Computed values

Calculations on the (100) surface of HfTa2N (space group P4/nmm) (4.9 Å film) with HSE06 yield a DOS within ~0.2 eV of EF of 0.528 states/eV per atom. With r2SCAN, we obtain for Pt2ZnSi2 (space group C2/m) a DOS within ~0.2 eV of EF of 0.263 states/eV per atom. With WC, we obtain for CoPtCu4 (10-10) (space group P-3m1) (9.0 Å film) a DOS within ~0.2 eV of EF of 0.712 states/eV per atom, a spin polarisation in the vicinity of the Fermi level of -39.31 % and a max. atomic spin moment ms of 1.671 μ_B. Calculations on SrPt3Si2 (10-10) (space group P63/mmc) (7.2 Å film) with HSE06 yield a DOS within ~0.2 eV of EF of 0.316 states/eV per atom. Calculations on TaAsTe (001) (space group Immm) (6.4 Å film) with r2SCAN+SOC (remark: doubtful) yield a DOS within ~0.2 eV of EF of 0.572 states/eV per atom. Calculations on ScPdP (10-10) (space group P-62m) (11.3 Å film) with r2SCAN yield a DOS within ~0.2 eV of EF of 0.646 states/eV per atom. In the lab, Eu (phase not stated) shows an ordered moment of 5.9 μB (for Eu, 4.2 K, neutron diffraction). Calculations on Eu (space group P63/mmc) with MS-PBEl yield a DOS within ~0.2 eV of EF of 1.914 states/eV per atom, a ⟨vF⟩ of 2.452 10⁵ m/s, a spin polarisation in the vicinity of the Fermi level of 44.88 % and a max. atomic spin moment ms of 6.892 μ_B. Calculations on the (001) surface of NiAu (space group P4/nmm) (6.9 Å film) with PBEsol+SOC yield a DOS within ~0.2 eV of EF of 1.152 states/eV per atom, a max. atomic spin moment ms of 0.566 μ_B and a largest absolute orbital contribution to an atom's magnetic moment of 0.058 μ_B. Calculations on Rh3Pd (space group I4/mmm) with PBEsol yield a DOS within ~0.2 eV of EF of 1.488 states/eV per atom and a ⟨vF⟩ of 3.488 10⁵ m/s. Calculations on the (001) surface of Ti2Au (space group I4/mmm) (16.7 Å film) with r2SCAN+rVV10 yield a DOS within ~0.2 eV of EF of 1.146 states/eV per atom. With LDA, we obtain for Ti2V2C3 (010) (space group C2/m) (7.5 Å film) a DOS within ~0.2 eV of EF of 0.565 states/eV per atom. With r2SCAN, we obtain for HfPd4Zn5 (101) (space group P4/mmm) (6.0 Å film) a DOS within ~0.2 eV of EF of 0.520 states/eV per atom. Calculations on a slab model of the (100) surface of Ta2WMo6 (about 12 Å thick (on the ordered crystal's own axes), with Co for the outermost Mo) with PBEsol yield a DOS within ~0.2 eV of EF of 0.795 states/eV per atom. With PBEsol, we obtain for TiV2Mo (110) (space group F-43m) (4.3 Å film) a DOS within ~0.2 eV of EF of 1.744 states/eV per atom. Calculations on Y2PtIn (110) (space group P4/mmm) (12.5 Å film) with r2SCAN+SOC yield a DOS within ~0.2 eV of EF of 0.682 states/eV per atom. Calculations on MgSc2Hf (11-20) (space group R-3m) (11.1 Å film) with LDA yield a DOS within ~0.2 eV of EF of 1.389 states/eV per atom.